DFT results

According to HSE06, MgLa2SnO6 [#148] (using the MgLa2VO6 cell parameters) has a calculated smallest direct gap of 6.460 eV.
At the PBEsol level, ZrTiN2 [C2] (-4.5% biaxial strain in the (010) plane) shows a density of states within about 0.4 eV of the Fermi level of 0.357 states/eV per atom, an energy relative to the unstrained cell of 81.56 meV/atom and a mean in-plane stress, positive in tension of -29.42 GPa.
According to PBEsol, Fe2YO [Imma] (-1.5% uniaxial strain along [010], other dimensions held) has a net magnetic moment of 0.15 μB/atom.
According to HSE06, CdAl2Te4 [P-42m] has a bulk modulus of 33 GPa.
According to MS-B86bl, Ti5Mo3 [#123] (-0.75% uniaxial strain parallel to [001]) has a density of states within about 0.2 eV of the Fermi level of 1.546 states/eV per atom.
According to PET-MAD-S 1.6 (machine-learned potential), InNbO4 [P2/c] (-1% biaxial strain in the (001) plane) has an energy relative to the unstrained cell of 2.072 meV/atom and a mean in-plane stress, positive in tension of -2.788 GPa.
According to HSE06, Pb5ZnSTe5 [#156] has a calculated band gap of 0.97 eV.
According to r2SCAN, HgZrF6 [#163] has a density of 5.210 g/cm³, a mean distance to the nearest neighbour of 2.055 Å, a lattice constant a of 5.320 Å, a lattice constant c of 10.55 Å and a mean distance from the Hg site to its 6 nearest neighbours of 2.304 Å.
At the HSE06 level, La6Co2Pd [P-31c] shows a density of states within about 0.4 eV of the Fermi level of 0.821 states/eV per atom.
At the PBEsol level, K2CrSe2 [#72] (remark: not the ground state; without LO-TO splitting) shows a highest zone-center phonon frequency of 231 cm-1.
At the HSE06 level, ordered Mg0.5Cd0.5Te [#38] shows a bulk modulus of 21 GPa.
According to MACE-MPA-0 (machine-learned potential), Pd7AgCuSn3 [#44] has a formation energy of -0.40 eV/atom.
At the r2SCAN+rVV10 level, ThSi2-type YSi2 [I41/amd] (+0.5% biaxial strain in the (110) plane) shows a density of states within about 0.2 eV of the Fermi level of 0.402 states/eV per atom.
According to LDA, Mo2TiS2Se4 [#164] has a density of states within about 0.2 eV of the Fermi level of 0.377 states/eV per atom.
At the PET-OMAD-S (machine-learned potential) level, NaBiS2 [#8] shows a transverse speed of sound in a polycrystal of 1.909 km/s and an elastic Debye temperature of 220.6 K.
According to GW (G0W0@r2SCAN), Cu3P [#221] has a calculated smallest direct gap of 0.827 eV.
According to r2SCANh, CsRbPdSe2 [#44] (remark: doubtful: it includes the strain energy of another functional's geometry) has an energy relative to the C2/m order with 71% unlike pairs of 0.827 meV/atom.
At the LDA level, Ba3MnSb2O6 [P-3m1] (at 6 GPa) shows a net magnetic moment of 0.36 μB/atom.
According to r2SCAN, In4Al2P3As3 [#156] has a mean electron effective mass of 0.09 m_e.
According to SCAN, LaPtSbO6 [#149] (remark: doubtful: it includes the strain energy of another functional's geometry) has a formation energy of -2.06 eV/atom.
According to HSE03, PtAl3 [P63/mmc] has a calculated band gap of 0.00 eV.
According to PBEsol, SnBi4S7 [#8] (-1.5% uniaxial strain parallel to [100]) has an energy relative to the unstrained cell of 0.473 meV/atom and a uniaxial stress, positive in tension of -0.402 GPa.
According to PBEsol, CuPS3 [P42/mnm] has a mean electron effective mass of 1.83 m_e.
At the PET-OMAD-S (machine-learned potential) level, NaAlSiS4 [#82] shows a formation energy of -0.98 eV/atom.